Computed values

Task: estimate the optB88-vdW result for Ni2 Re1 Zn1 in Pmmm (remark: without LO-TO splitting).
Answer: top zone-centre optical mode 250 cm-1

Q: What does GGA-PBEsol give for Ca3 S4 Zn1 in Pm-3m (remark: without LO-TO splitting)?
A: The top zone-centre optical mode is 295 cm-1.

Q: What does r²SCAN give for löllingite-type RuAs2 (+0.75% axial strain in the [010] direction) (remark: without LO-TO splitting)?
A: The top zone-centre optical mode is 299 cm-1.

Task: estimate the PET-OMat-S (machine-learned potential) result for Li12 Mo1 N8 Re1 in P-4m2 (remark: without LO-TO splitting).
Answer: top zone-centre optical mode 848 cm-1